## tetragonal BaPdN in P42/mmc, neutral missing nitrogen atom, 24-atom supercell
r2SCAN+SOC results
electronic DOS in a window of about ±0.4 eV centered on the Fermi energy: 0.520 states/eV per atom

## orthorhombic LaYPt2 in Amm2, substitutional calcium impurity at the lanthanum site, site fraction 1/6
GAM results
ΔE_sub: 0.50 eV